Calculated properties

| compound | symmetry | theory | result |
|---|---|---|---|
| LaAcSn6 | P4/mmm | r²SCAN | number of 5d electrons per lanthanum atom in filled states 2.3; EF-referenced center of mass of the occupied La 5d partial DOS -2.87 eV; number of 4f electrons per lanthanum atom in filled states 0.2; EF-referenced center of mass of the occupied La 4f partial DOS -1.16 eV; number of 6d electrons per actinium atom in filled states 2.5; EF-referenced center of mass of the occupied Ac 6d partial DOS -3.30 eV |
| tetragonal Y5Ir4Ge10 (yttrium iridium germanide) | P4/mbm | r²SCAN | number of 4d electrons per yttrium atom in filled states 2.1; EF-referenced center of mass of the occupied Y 4d partial DOS -2.91 eV; number of 5d electrons per iridium atom in filled states 8.1; EF-referenced center of mass of the occupied Ir 5d partial DOS -3.27 eV; number of 4s electrons per germanium atom in filled states 1.4; EF-referenced center of mass of the occupied Ge 4s partial DOS -9.01 eV |
| triclinic Cr2MoO6Si | P1 | r2SCAN+U | number of 2p electrons per oxygen atom in filled states 5.1; DOS-weighted average of E − E_VBM over occupied O 2p states -6.21 eV |
| monoclinic C4H12Cl4Se2Te | P21/c | r2SCAN+rVV10 | number of 2p electrons per carbon atom in filled states 3.4; DOS-weighted average of E − E_VBM over occupied C 2p states -5.30 eV; number of 1s electrons per hydrogen atom in filled states 0.6; DOS-weighted average of E − E_VBM over occupied H 1s states -5.63 eV; number of 5s electrons per tellurium atom in filled states 2.0; DOS-weighted average of E − E_VBM over occupied Te 5s states -11.02 eV |